Simulation summary

compound & case & functional & remark & result \\
\hline
N2H4* + Br* → NH2NH* + HBr* step on the (110) surface of Mo & - & rev-vdW-DF2 & this method missed its lab check; only an estimate, as no saddle converged & barrier height from the separately adsorbed reactants 1.87 eV \\
NH3* + F* → NH2* + HF* on Ir(111) (7.8 F/nm² precoverage) & in-plane cell area 1.03 nm² & rev-vdW-DF2 & this method missed its lab check on clean surfaces' barriers; a lower path, on which other bonds change too, may exist & barrier height from the separately adsorbed reactants 1.78 eV; ΔΔE_TS (covered − clean, each vs. gas phase) -0.35 eV \\
Al(CH3)3Cl* + RhCl2* → Al(CH3)2Cl* + Rh(CH3)Cl2* on Rh(111) & - & RPBE//rev-vdW-DF2 & a pose with a barely broken bond is lower; only an estimate, as no saddle converged; further bonds break past the saddle & barrier height from the separately adsorbed reactants 0.27 eV \\
CH3C(C)C(CH2)CH3* + O* → CH3C(CH2)C(C)CH2* + OH* step on the (10-15) surface of Ru & - & r2SCAN+rVV10//rev-vdW-DF2 & the same calculation in rev-vdW-DF2 missed its lab check & barrier height from the separately adsorbed reactants 1.48 eV \\